Task: estimate the vdW-DF-C09 result for B2CoFeLa (I-4m2, #119).
Answer: calculated band-gap energy 0.00 eV

Task: estimate the optPBE-vdW result for La at the Sr position (La_Sr) in GeOSe2Sr (P212121, #19) (1 in 8).
Answer: total magnetic moment per cell 1.002 Bohr magnetons and largest local magnetic moment (spin contribution) 0.175 Bohr magnetons

Task: estimate the r2SCAN+D3(BJ) result for an isolated sheet of Mo3S2Se8W2 (Cm, #8) (2 layers).
Answer: calculated band-gap energy 1.31 eV

Task: estimate the GGA-PBEsol result for IrN2Sr2 (I4/mmm, #139).
Answer: formation energy -0.62 eV/atom

Q: What does HSE06 hybrid DFT give for a (100)-oriented slab of AuIn3 (about 10 Å thick, with Ag for the outermost In) (remark: doubtful: the cells may differ in a second way, such as a distortion that only some of them made, so their differences needn't come from the stated change)?
A: The density of states within about 0.2 eV of the Fermi energy is 0.414 states/eV per atom.

Q: What does HSE06 hybrid DFT give for Ni2Ru5 (11-20) (R-3m, #166) (6.6 Å film)?
A: The calculated band-gap energy is 0.00 eV.

Q: What does r2SCAN meta-GGA give for AlB2-type niobium diboride (P6/mmm, #191)?
A: The density of states within about 0.4 eV of the Fermi energy is 0.330 states/eV per atom.

Q: What does r2SCAN+D3(BJ)-ATM give for Ba at the K position (Ba_K) in Ir2K3O6 (R-3, #148) (1 in 12)?
A: The total magnetic moment per cell is 1 Bohr magnetons and the largest local magnetic moment (spin contribution) is 0.630 Bohr magnetons.

Q: What does PBEsol+DMFT give for the (001) surface of NiSbO2 (C2221) (9.8 Å film)?
A: The maximum long-time d-shell magnetic moment in the paramagnetic phase is 0.985 Bohr magnetons and the maximum equal-time d-shell moment is 1.134 Bohr magnetons.

Task: estimate the r2SCAN meta-GGA result for Co3Ni (111) (Pm-3m, #221) (10.0 Å film).
Answer: WF 4.96 eV

Q: What does HSE06 hybrid DFT give for the (010) surface of ScZr5N6 (C2/m) (14.5 Å film)?
A: The calculated band-gap energy is 0.00 eV.

Q: What does HSE06 hybrid DFT give for Sn at the Al position (Sn_Al) (site 2 of 2) in Al2InN3 (R3, #146) (1 in 8)?
A: The calculated largest gap near EF is 2.072 eV and the calculated occupied-unoccupied gap is 0.000 eV.

Q: What does MS-PBEl give for delafossite O2PdRh (10-10) (5.2 Å film) (remark: doubtful: it includes the strain energy of another functional's geometry)?
A: The γ_surf is 1.58 J m-2.

Q: What does r2SCAN meta-GGA give for Ga at the Ti position (Ga_Ti) in Co7Ge6Ti4 (Im-3m, #229) (1 in 8)?
A: The energy of substitution is 2.09 eV.

Q: What does HSE06 hybrid DFT give for GaRh2Ta (110) (P4/mmm, #123) (8.1 Å film)?
A: The density of states within about 0.2 eV of the Fermi energy is 0.539 states/eV per atom.

Q: What does optPBE-vdW give for AsMgPSn (Cc, #9)?
A: The direction-averaged hole mass mh (harmonic mean) is 0.207 m_0.

Q: What does HSE06 hybrid DFT give for P at the N position (P_N) (site 4 of 5) in CN5O2Rb (P1, #1) (1 in 20)?
A: The calculated largest gap near EF is 3.814 eV and the calculated occupied-unoccupied gap is 3.814 eV.

Q: What does HISS give for BaInRh2 (10-10) (P63/mmc, #194) (8.0 Å film) (remark: doubtful: it includes the strain energy of another functional's geometry)?
A: The γ_surf is 1.15 J m-2.

Task: estimate the GGA-PBEsol result for Cr4Ga (I4/m, #87).
Answer: density of states within about 0.4 eV of the Fermi energy 0.691 states/eV per atom

Task: estimate the HSEsol result for HfZrCN (I-4m2).
Answer: density of states within about 0.4 eV of the Fermi energy 0.200 states/eV per atom

Task: estimate the DD-RSH-CAM result for Sb substituting for Se (site 2 of 3) in CdZn5Se3Te3 (Cm) (1 in 9).
Answer: calculated largest gap near EF 1.214 eV, total magnetic moment per cell 1 Bohr magnetons and largest local magnetic moment (spin contribution) 0.223 Bohr magnetons

Q: What does HISS give for Cu5Pd4 (I4/mmm, #139)?
A: The calculated band-gap energy is 0.00 eV.

Q: What does HSE12s give for F6KRh (R-3, #148)?
A: The calculated band-gap energy is 2.47 eV.

Task: estimate the r2SCAN meta-GGA result for a neutral Ga vacancy (V_Ga) (site 1 of 3) in Ga3PdSc4 (Pmm2, #25) (32-atom cell).
Answer: average displacement of first-nearest-neighbor atoms away from the defect site -0.048 Å and largest atomic shift in the host crystal 0.124 Å

Task: estimate the GGA-PBEsol result for PbSe2Sn3Te2 (Cmmm, #65).
Answer: mean Se–neighbor distance (6 nearest neighbors) 3.088 Å

Task: estimate the r2SCAN+D3(BJ) result for Au4Bi3Sn2 (C2/m, #12) (remark: doubtful: it includes the strain energy of another functional's geometry).
Answer: formation energy -0.01 eV/atom

Task: estimate the GGA-PBEsol result for Au2SbSn (11-20) (R3m, #160) (4.1 Å film).
Answer: calculated band-gap energy 0.00 eV

Q: What does r2SCAN meta-GGA give for a neutral Ti vacancy in TiRu4Al3 (I4/mmm) (32-atom cell)?
A: The average displacement of first-nearest-neighbor atoms away from the defect site is -0.087 Å and the largest atomic shift in the host crystal is 0.112 Å.

Q: What does GGA-PBEsol give for AsB3P2 (11-20) (P3m1, #156) (8.1 Å film)?
A: The calculated band-gap energy is 0.43 eV.

Task: estimate the HSE06 hybrid DFT result for Fe4Si2Y (100) (P42/mnm, #136) (10.5 Å film) (remark: doubtful: it includes the strain energy of another functional's geometry).
Answer: γ_surf 2.09 J m-2

Q: What does SOGGA give for a neutral Au-on-Al antisite (Au_Al) (site 2 of 3) in AgAl4Au3La2 (P-4m2, #115) (30-atom cell)?
A: The density of states within about 0.4 eV of the Fermi energy is 0.587 states/eV per atom.

Q: What does mBEEF give for a neutral Te vacancy (next to 4 Mg) in Mg3Zn3S4Te2 (P3m1) (36-atom cell, from the pure elements) (remark: doubtful: it includes the strain energy of another functional's geometry)?
A: The energy of formation is 2.55 eV.